{"formula": "SmAg₂Si₂", "sg": "Fmmm, orthorhombic", "case": "scandium on the samarium site, 1-in-6 replacement", "xc": "DFT-PBEsol", "substitution energy [eV]": 0.78}
{"formula": "ordered BeSe₀.₅Te₀.₅(110) surface", "sg": "I-42d, tetragonal", "case": "7.6 Å thick", "xc": "SevenNet-l3i5 (machine-learned potential)", "surface energy [J/m2]": 0.38}
{"formula": "NiCu₂Al₄", "sg": "I4/mmm, tetragonal", "case": "neutral aluminum on the nickel site, 28-atom cell, μ_i = μ_i(pure element)", "xc": "DFT-PBEsol", "defect formation energy [eV]": 2.40}
{"formula": "InAl₅Sb₆", "sg": "Pm, monoclinic", "xc": "DFT-r2SCAN", "lattice constant a [Å]": 7.643, "lattice constant b [Å]": 4.411, "lattice constant c [Å]": 10.80}
{"formula": "ordered Cu₂Zn₀.₅Hg₀.₅SnSe₂Te₂", "sg": "Amm2, orthorhombic", "xc": "DFT (LDA)", "calculated band gap [eV]": 0.00}
{"formula": "EuVO₄ (europium(III) vanadate)", "case": "thin (001)-oriented layer, with a thickness of about 11 Å", "xc": "DFT-HSE06", "calculated band gap [eV]": 2.78}
{"formula": "Ta₂Fe₃Co", "case": "thin (10-10)-oriented layer, slab thickness of about 12 Å, indexed in the ordered cell, Fe atoms nearest the surface replaced with Mo", "xc": "vdW-DF2", "net moment [μB/atom]": 0.48}
{"formula": "Ca₂RhAgN", "sg": "P4/mmm, tetragonal", "case": "cadmium on the calcium site, 1-in-12 replacement", "xc": "DFT-HSE06", "substitution energy [eV]": 1.90}
{"formula": "Ca₂Pd₃Bi", "sg": "R-3m, rhombohedral", "xc": "DFT-HSE06", "bulk modulus [GPa]": 76}
{"formula": "HfZn₈", "sg": "I4/mmm, tetragonal", "case": "neutral carbon interstitial defect, calculated in a cell of 27 atoms", "xc": "SOGGA", "density of states within about 0.4 eV of the Fermi level [states/eV per atom]": 0.322}
{"formula": "Nb₂Ru(10-10) surface", "sg": "P-3m1, trigonal", "case": "15.6 Å thick", "xc": "r2SCAN+SOC", "work function [eV]": 3.87}
{"formula": "Ti₂VC(11-20) surface", "sg": "P6₃/mmc, hexagonal", "case": "5.9 Å thick", "xc": "HSEsol", "calculated band gap [eV]": 0.00}